Calculations on HfS₄Sn (Imma) ((010)-plane biaxial strain: -2.25%, cell clamped out of plane) with PBE yield an E_strain of 7.905 meV per atom and a half-trace of the in-plane stress tensor (compression negative) of -2.389 GPa. Calculations on MnMoNi₂ (Pmmm) with PBEsol (remark: not the ground state) yield a density of electronic states g(E) within roughly 0.4 eV on either side of the Fermi level of 0.970 states/eV per atom and a highest spin moment of any atom of 2.308 Bohr magnetons. With PBEsol+U, we obtain for CrCsP₂Se₇ (C2) a total magnetic moment per atom of 0.27 Bohr magnetons per atom. With PBEsol, we obtain for bütschliite C₂CaK₂O₆ ((101̄0)-plane biaxial strain: -3%, cell clamped out of plane) an E_strain of 11.04 meV per atom and a half-trace of the in-plane stress tensor (compression negative) of -4.241 GPa. With LDA, we obtain for a 2D sheet of HfS₃SeV (remark: doubtful) a vacuum work function of 5.58 eV. Calculations on Sn2GeSiO8 (Cmm2) with revPBE (remark: doubtful: it includes the strain energy of another functional's geometry) yield a ΔHf of -1.57 eV per atom. Calculations on ordered Sn₀.₅Si₀.₅O₂ (C222₁) with RPBE yield a ΔHf of -1.77 eV per atom. Calculations on rutile titanium dioxide with Buckingham (force field) yield a minimum optical phonon frequency ω_min at the Γ point (imaginary modes negative) of 144.3 cm⁻¹.